[rev-vdW-DF2] AbA CaC-stacked parallel heterobilayer of WS2 atop MoS2, site labels in bottom-up order, uppercase anions, strained to be commensurate, applied vertical displacement field given as D/ε0, D > 0 upward, clamped-ion approximation (remark: not checked against measurements): relative energy with respect to AbA BcB stacking at a field of 2 V/nm = -2.17 meV per unit cell
[BEEF-vdW on rev-vdW-DF2 geometries] clean α-Al2O3(0001) surface, ordered monolayer of the alcohol C10H5F17O (R-OH → RO* + H*, R = 1H,1H,2H,2H-perfluorodecyl, H* on a surface anion), molecular coverage 2.56 nm⁻², 1 per periodic cell (remark: this kind of calculation missed its lab check; such changes were mostly too negative): surface-dipole contribution to the work function change on coating (vacuum-level step, no band bending) = -0.18 eV
[r2SCAN + T-matrix] magnesium oxide MgO [Fm-3m], substitutional Ba on the Mg site, neutral charge state (remark: not checked against measurements): resonant frequency of phonon–defect scattering = 3.2 THz
[optB88-vdW//rev-vdW-DF2] adsorbate reaction HCl* + O* ⟶ OH* + Cl* on the (0001) surface of ruthenium (remark: the same calculation in rev-vdW-DF2 missed its lab check; a lower minimum lies just before the saddle; the top lies below the separated reactants or products): activation energy Ea (reference: reactants adsorbed separately) = -0.09 eV